- La₁₆Si₁₁Sb (space group P4̄), (112) slab: DFT (r2SCAN) γ_surf 0.96 J m-2
- PbSnS₂ (space group Pmn2₁), (121) slab: r2SCAN+rVV10 γ_surf 0.45 J m-2